Computed values

[transition-state theory on HSE06-D3(BJ)//r²SCAN+rVV10] amorphous SiO2 surface with an OH density of 4.1 nm⁻², reaction Ru(tmm)(CO)3 → Ru(tmm)(CO)2* + CO (Ru(tmm)(CO)3 = tricarbonyl(trimethylenemethane)ruthenium) at a full inhibitor layer of butyltrihydroxysilane (bound by Si(nBu)(OH)3 + H* → SiC4H11O2* + H2O; 2.8 per nm²), 1.45 nm² supercell, gas pressure 10 Pa (remark: not checked against measurements; from a constrained structure, not a true saddle; one patch of a glass that a learned potential made; the final products' energy is unknown; the slab has a lower form; with estimated vibrations): common logarithm of the net per-site reaction rate in s⁻¹ at 150 °C, competition from other reactions ignored = -35.1, common logarithm of the net per-site reaction rate in s⁻¹ at 250 °C, competition from other reactions ignored = -28.7, common logarithm of the net per-site reaction rate in s⁻¹ at 350 °C, competition from other reactions ignored = -24.4